DFT results

Pd3Bi2Te2 (P-3m1)
functional: DFT (PBEsol)
line resistivity at 8 nm linewidth and 300 K (square cross-section): 30.6 uOhm cm

MgNbB4 (P6/mmm)
functional: r2SCAN meta-GGA
phonon contribution to the resistivity at T = 300 K along the best-conducting axis: 13.92 uOhm cm
ratio of the resistivity along the least conductive direction to that along the most conductive: 1.61
electrical resistivity due to phonon scattering at 77 K, calculated with Ziman's formula and the r2SCAN functional: 0.86 uOhm cm
temperature coefficient of the phonon-limited resistivity at 300 K in r2SCAN: 0.512 % per K
r2SCAN Drude scattering time τ at 300 K: 10.0 fs
ħω_p (r²SCAN): 5.54 eV

ZnBe4S5 (Cm), temperature: 300, bands: hse06, carriers: holes, doping: 19
functional: strained cells' stresses (r2SCAN)
P-wave modulus (AMSET input): 173 GPa

Li2NiCuP2 (P-4m2)
functional: DFT (PBEsol)
average volume per atom: 13.0 Å³ per atom

CoTeCl (C2/m)
functional: derived from perturbation theory for the dielectric response (r2SCAN)
difference between the two highest principal refractive indices: 0.284

Ba8CaTe3O18 (P21/c)
functional: r2SCAN, of the electrons alone, at long wavelengths
refractive index n: 1.940
birefringence magnitude: 0.021

AgNO3·H2O (P1)
functional: r2SCAN+D4
electron density-of-states effective mass: 2.01 mₑ
minimum energy separation to the next conduction band for states near the CBM: 0.56 eV
m*_e along the lightest axis: 0.62 mₑ
vertical energy gap from the conduction band edge to the next band up: 0.60 eV
hole density-of-states effective mass: 4.74 mₑ
minimum splitting between the top two valence bands near the VBM: 0.02 eV

LiNaS (P4/nmm)
functional: HSE06+D3
net magnetic moment μ: 0.00 μB/atom